{"formula": "hcp Ru (11-23)[1-100] symmetric tilt grain boundary containing Cu", "case": "lowest-energy site, one solute atom per 0.83 nm²", "xc": "r2SCAN meta-GGA", "d_min(Cu-Ru) at the Cu solute [Å]": 2.64, "net Bader charge of the Cu solute [e]": 0.10, "V_Voronoi of the Cu solute [Å3]": 15.4}